First-principles data

AtF2Tl3 (P21/m) by r2SCAN+rVV10 => valence-band separation Ev1 − Ev2 0.45 eV
6H-Ba3CaIr2O9 (C2/c) by DFT (r2SCAN) => density ρ 7.42 g cm⁻³
Ga6Tb (P4/nbm) by DFT (r2SCAN) => interband ε2 at 0.5 eV 29, interband ε2 at 0.75 eV 38, interband ε2 at 1 eV 43, interband ε2 at 1.25 eV 44, interband ε2 at 1.5 eV 45, interband ε2 at 2 eV 36
MnO6PuRa2 (Fm-3m) by r2SCAN+U => net spin moment 0.0 μB/atom
C6H21BN3P (Cc) by r2SCAN+rVV10 => valence-band separation Ev1 − Ev2 0.00 eV
Ca2Ga4GePd3 (P-4m2) by DFT (r2SCAN) => intraband plasma frequency 4.93 eV, vF,rms 6.48 ×10⁵ m/s, ρ0 × λ 13.5 ×10⁻¹⁶ Ω m², smallest intraband plasma frequency 2.84 eV, largest intraband plasma frequency 5.70 eV, ρ × λ (best axis) 10.1 ×10⁻¹⁶ Ω m²
PuS6Sc3 (P21/m) by DFT (r2SCAN) => calculated band gap 0.6 eV
In2PdRh (P4/mmm) by DFT (r2SCAN) => absorption cross section per unit volume of a small sphere in water from 400 to 700 nm 23 μm²/μm³, absorption cross section per unit volume of a small sphere in water from 700 to 1350 nm 8.1 μm²/μm³
AlInP2S8 (P222) by r2SCAN+rVV10 (remark: elastically unstable) => density ρ 2.35 g cm⁻³
Ga3MgSr3 (Cmcm) by DFT (r2SCAN) => mean Bader atomic volume of strontium 22.9 Å³, mean Bader atomic volume of magnesium 15.9 Å³, mean Bader atomic volume of gallium 40.9 Å³
IrPdRu (P3m1) by DFT (r2SCAN) => real part of the relative permittivity at 633 nm -27, imaginary dielectric function ε2(633 nm) 36
NiZn3Zr2 (P63/mmc) by DFT (r2SCAN) => magnetic moment at the Zr site 0.61 μ_B, magnetic moment at the Ni site 0.05 μ_B